Calculated properties

a single Ni adatom at a type-A step edge (square microfacet) of Cu(111) was studied in RPBE (remark: the same calculation in r2SCAN+rVV10 missed its lab check on metal adatoms), where its adsorption energy at the step foot, relative to the free atom (negative = bound) equals -3.361 eV.
Within r2SCAN+rVV10, a single Hf adatom at an A step (with a square microfacet) of Pd(111) (remark: this method missed its lab check on metal adatoms; the adatom is metastable, as it's lower once it enters or rearranges the surface; the slab's magnetism may be an artefact) is found to have an adsorption energy at the step foot, relative to the free atom (negative = bound) of -9.110 eV.
Within r2SCAN+rVV10, a single Zn adatom at a type-A step edge (square microfacet) of Ni(111) (remark: this method missed its lab check on metal adatoms) is found to have an adsorption energy at the step foot, relative to the free atom (negative = bound) of -2.531 eV.
a single Co adatom at a B step (with a triangular microfacet) of Mg(0001) was studied in GGA-PBEsol (remark: the same calculation in r2SCAN+rVV10 missed its lab check on metal adatoms; the adatom is metastable, as it's lower once it enters or rearranges the surface), where its adsorption energy at the step foot, relative to the free atom (negative = bound) equals -3.870 eV.